- N_O + H near the interface of amorphous SiO2 on amorphous InGaZnO4, 6.3 Å into the amorphous InGaZnO4 from interface 2: hybrid DFT (HSE06) (remark: one site in one model; a metastable level; the glass itself may hold the carrier; the passivant doesn't stay bonded at the defect; includes a wider rearrangement of the stack; an unsure charge correction; this method missed its lab check) (+6/+5) charge transition level above the VBM of amorphous InGaZnO4 2.09 eV, (+5/+4) charge transition level above the VBM of amorphous InGaZnO4 1.95 eV, (+4/+3) charge transition level above the VBM of amorphous InGaZnO4 1.95 eV, (+3/+2) charge transition level above the VBM of amorphous InGaZnO4 1.86 eV
- O_i near the a-HfO2/a-InGaZnO4 interface, 0.7 Å into the amorphous InGaZnO4 from interface 1, bonded to 1 In + 1 O at charge +1, bonded to 1 Ga + 1 In + 1 Zn at charge -2: TASK (remark: one site in one model; the glass itself may hold the carrier; the same calculation in HSE06 missed its lab check) (+1/0) charge transition level above the VBM of amorphous InGaZnO4 0.52 eV
- substitutional C on an O site near the amorphous Al2O3/amorphous InGaZnO4 interface, 1.2 Å into the amorphous InGaZnO4 from interface 1: DFT (r2SCAN) (remark: one site in one model; one charge is only metastable; the glass itself may hold the carrier; a nearby site is lower; a lower state of another sort isn't counted; includes a wider rearrangement of the stack; an unsure charge correction; the same calculation in HSE06 missed its lab check) (+5/+4) charge transition level above the VBM of amorphous InGaZnO4 -0.20 eV